Q: What does r²SCAN+rVV10 give for Hf3Ti2Se9Te (P3m1) (4.5 GPa)?
A: The electronic density of states near the Fermi level (within about 0.4 eV) is 0.215 states/eV per atom.